Simulation summary

At the rev-vdW-DF2 level, the reaction Ta(NH3)Cp(CO)4* → TaCp(CO)4* + NH3* on N-terminated ε-TaN(10-11) shows a d(Ta–N) at the transition state for the bond being cleaved of 3.47 Å, an imaginary frequency of the transition state (magnitude, rigid slab) of 95 1/cm, a Bader charge on the adsorbate in the transition state (net) of -3.14 e and an E_ZPE(TS) − E_ZPE(IS) of -0.07 eV.